monoclinic ZrO2 (P21/c), interstitial N, charge -1, on the O site with 3 Zr at 2.05 to 2.16 Å
functional: r2SCAN meta-GGA
remark: such values missed their lab check, which had only other elements
Zr 3d initial-state CLS (binding-energy scale, perfect-crystal reference) of one atom at a distance of 2.1 Å from the defect centre: -0.39 eV
initial-state Zr 3d BE shift vs. pristine bulk (one atom at 2.2 Å from the defect center, lower-valued of 2 distinct environments there): -0.32 eV
initial-state chemical shift of the zirconium 3d binding energy, referenced to the perfect lattice, for the atom with the higher value of 2 distinct kinds lying 2.2 Å from the centre of the defect: -0.17 eV
Zr 3d initial-state CLS (binding-energy scale, perfect-crystal reference) of one atom at a distance of 3.1 Å from the defect centre: -0.11 eV

HZO (HfZrO₄) (Pc, No. 7), missing oxygen atom neighboring a silicon dopant on a hafnium site, polar orthorhombic phase, Hf and Zr in alternate (001) planes, charge +2, on the O site with 2 Hf at 2.04 to 2.14 Å and 1 Zr at 2.17 Å
functional: r2SCAN meta-GGA
remark: such values missed their lab check, which had only other elements
Zr 3d initial-state CLS (binding-energy scale, perfect-crystal reference) of one atom at a distance of 2.8 Å from the defect centre: 0.50 eV
Zr 3d initial-state CLS (binding-energy scale, perfect-crystal reference) of one atom at a distance of 3.7 Å from the defect centre: 0.66 eV

zircon-type ZrSiO₄, interstitial hydrogen, charge +1
functional: r2SCAN meta-GGA
remark: such values missed their lab check, which had only other elements
Zr 3d initial-state CLS (binding-energy scale, perfect-crystal reference) of one atom at a distance of 2.6 Å from the defect centre: 0.44 eV
Zr 3d initial-state CLS (binding-energy scale, perfect-crystal reference) of one atom at a distance of 2.9 Å from the defect centre: 0.44 eV
Zr 3d initial-state CLS (binding-energy scale, perfect-crystal reference) of one atom at a distance of 3.0 Å from the defect centre: 0.28 eV